With DFT (r2SCAN), we obtain for orthorhombic scandium gallium nitride ScGa$_{2}$N$_{3}$ (Pmn2$_{1}$) a density ρ of 5.41 g cm⁻³, a formation energy ΔE$_{cp}$ relative to the most competing phases of 73 meV atom⁻¹ and a cohesive energy of 5.10 eV atom⁻¹.